DFT results

compound	space group	system	functional	remark	result
epsilon-GaSe	-	substitutional Mg impurity at the Ga site (Mg_Ga) (site 1 of 2), 1 in 16	vdW-DF	doubtful: it includes the strain energy of another functional's geometry	ΔE_sub -0.13 eV
monoclinic Al4CuAg5	Pm, #6	substitutional Zn impurity at the Ag site (Zn_Ag) (site 4 of 5), 1 in 20	optPBE-vdW	doubtful: it includes the strain energy of another functional's geometry	ΔE_sub 0.15 eV
orthorhombic La3GeS2(001) surface	Immm, #71	18.8 Å film	LDA	-	calculated bandgap 0.00 eV
Cd3ZnS3Se	Cm	-	Stillinger-Weber (force field)	-	bulk elastic modulus 65 GPa
tetragonal Zn4Cu3Ru	P4/mmm, #123	substitutional Ag impurity at the Zn site (Ag_Zn), 1 in 16	OFR2	doubtful: it includes the strain energy of another functional's geometry	ΔE_sub 0.63 eV
monoclinic AlFrPo2(001) surface	C2/c, #15	12.3 Å film	HLE16	-	CBM depth below vacuum 3.16 eV
rhombohedral Ni3PdSe6	R3, #146	neutral Se vacancy (V_Se) (site 2 of 2), 30-atom cell, from the pure elements	HSE06	doubtful: it includes the strain energy of another functional's geometry	defect formation energy 0.73 eV
θ-Ga2Cu(001) surface	P4/mmm, #123	11.5 Å film	r2SCAN	-	E_surf 1.10 J/m²